Computed values

CoTeSeCl2 (Cm) was studied in r²SCAN+rVV10, where its E_f equals -0.5 eV per atom.
NaZn2BO4 (Pmn2_1) was studied in r²SCAN, where its E_f equals -2.0 eV per atom.